First-principles data

MACE-MPA-0 (machine-learned potential) run on Mn5Ge in Cmmm, #65 (remark: doubtful: it relaxed to a cell whose proportions differ from the given one's by over 8%) finished: lowest optical phonon at the zone centre (negative if imaginary) = 108.0 cm⁻¹
DFT (PBEsol) run on CrTi2Zr2N5 in I4mm, #107 (remark: not the ground state) finished: lowest optical phonon at the zone centre (negative if imaginary) = 120.3 cm⁻¹
DFT (PBEsol) run on MoW2Nb in F-43m, #216 finished: lowest optical phonon at the zone centre (negative if imaginary) = 182.3 cm⁻¹
DFT (PBEsol) run on CrMnIrSi in F-43m (remark: doubtful) finished: lowest optical phonon at the zone centre (negative if imaginary) = 232.2 cm⁻¹
DFT-LDA run on AgBS2 in P21 finished: lowest optical phonon at the zone centre (negative if imaginary) = 53.33 cm⁻¹
rVV10 run on Sb3AsSe6 in P21/m, #11 finished: lowest optical phonon at the zone centre (negative if imaginary) = 15.07 cm⁻¹
DFT (PBEsol) run on BiTi2Zr2Sb in I4mm, #107 finished: lowest optical phonon at the zone centre (negative if imaginary) = 74.32 cm⁻¹
DFT (PBEsol) run on SnRuSc2 in P4/mmm, #123 finished: lowest optical phonon at the zone centre (negative if imaginary) = 99.77 cm⁻¹
PET-OMat-S (machine-learned potential) run on Sc2MoMn in P4mm finished: lowest optical phonon at the zone centre (negative if imaginary) = 118.6 cm⁻¹
EAM (force field) run on CuAg8 in C2/m, #12 finished: lowest optical phonon at the zone centre (negative if imaginary) = 48.68 cm⁻¹
MACE-MPA-0 (machine-learned potential) run on Pd4P in I41/a, #88 finished: lowest optical phonon at the zone centre (negative if imaginary) = 72.41 cm⁻¹
PET-OMAD-S (machine-learned potential) run on Hf4SiP in P4/mcc, #124 finished: lowest optical phonon at the zone centre (negative if imaginary) = 94.96 cm⁻¹
DFT (PBEsol) run on Al2Ga3P4Sb in Cm, #8 finished: lowest optical phonon at the zone centre (negative if imaginary) = 58.09 cm⁻¹
EAM (force field) run on Pd6PtMo2 in C2/m, #12 finished: lowest optical phonon at the zone centre (negative if imaginary) = 87.57 cm⁻¹
PET-OMat-S (machine-learned potential) run on Hf5C4N in I4/m, #87 finished: lowest optical phonon at the zone centre (negative if imaginary) = 145.2 cm⁻¹
PET-OMAD-S (machine-learned potential) run on ZnCu6Au5 in Immm, #71 finished: lowest optical phonon at the zone centre (negative if imaginary) = 61.44 cm⁻¹
DFT (PBEsol) run on ordered In0.2Ga0.8P in I-4m2, #119 finished: lowest optical phonon at the zone centre (negative if imaginary) = 62.39 cm⁻¹
MACE-MPA-0 (machine-learned potential) run on CaSr5O6 in C2/m, #12 finished: lowest optical phonon at the zone centre (negative if imaginary) = 105.2 cm⁻¹
SevenNet-l3i5 (machine-learned potential) run on Cu2ZnAl2 in Pmmn finished: lowest optical phonon at the zone centre (negative if imaginary) = 71.43 cm⁻¹
DFT (PBEsol) run on AlCu2Co in C2/m, #12 finished: lowest optical phonon at the zone centre (negative if imaginary) = 55.46 cm⁻¹
DFT (PBEsol) run on BiAgMg in P4/nmm, #129 finished: lowest optical phonon at the zone centre (negative if imaginary) = 37.58 cm⁻¹
SevenNet-l3i5 (machine-learned potential) run on Sr3In2As4 in C2/m finished: lowest optical phonon at the zone centre (negative if imaginary) = 51.87 cm⁻¹
DFT (PBEsol) run on Ir5Ti in Cmmm, #65 finished: lowest optical phonon at the zone centre (negative if imaginary) = 113.7 cm⁻¹
PET-OMat-S (machine-learned potential) run on Al12V in Im-3, #204 finished: lowest optical phonon at the zone centre (negative if imaginary) = 146.1 cm⁻¹